DFT results

At the r²SCAN+SOC level, Y2S6O21 in P-1 shows a valence-band spin splitting of 0.00 meV, a valence-band spin-splitting strength αv of 0.00 eV Å, a spin splitting ΔCB of 0.00 meV and a CB spin-splitting coefficient α of 0.00 eV Å. According to r²SCAN+SOC, rubidium lithium indium bromide (RbLiInBr3) in P21/m has a valence-band spin splitting of 0.00 meV, a valence-band spin-splitting strength αv of 0.00 eV Å, a spin splitting ΔCB of 0.00 meV and a CB spin-splitting coefficient α of 0.00 eV Å. At the r²SCAN+SOC level, C7H9NO4S in P-1 shows a valence-band spin splitting of 0.00 meV, a valence-band spin-splitting strength αv of 0.00 eV Å, a spin splitting ΔCB of 0.00 meV and a CB spin-splitting coefficient α of 0.00 eV Å. At the r²SCAN+SOC level, magnesium indium sulfide (Mg3In2S6) in P3m1 shows a valence-band spin splitting of 8 meV and a spin splitting ΔCB of 0.00 meV.